| formula | space group | case | theory | remark | result |
|---|---|---|---|---|---|
| MnFeCo2Ni4 intermetallic | Pmm2 | +2% [100] uniaxial strain | MEAM (force field) | - | energy relative to the unstrained structure 1.984 meV/atom; tension-positive uniaxial stress 2.866 GPa |
| Ba2SrTi3O9 (barium strontium titanium oxide) | Amm2 | under biaxial strain of -0.5% in the (001) plane | rigid-ion Morse (force field) | doubtful | energy relative to the unstrained structure 0.685 meV/atom; average in-plane normal stress (+ tensile, − compressive) -1.767 GPa |
| Cu2CoMnO4 | I-4m2 | +1% biaxial strain in the (001) plane | MACE-MPA-0 (machine-learned potential) | doubtful: it relaxed to a cell whose proportions differ from the given one's by over 8% | energy relative to the unstrained structure 1.629 meV/atom; average in-plane normal stress (+ tensile, − compressive) 2.530 GPa |
| chalcopyrite CuGaSe2 | - | under biaxial strain of +1% in the (001) plane | MACE-MPA-0+D3(BJ) (machine-learned potential) | - | energy relative to the unstrained structure 0.866 meV/atom; average in-plane normal stress (+ tensile, − compressive) 0.637 GPa |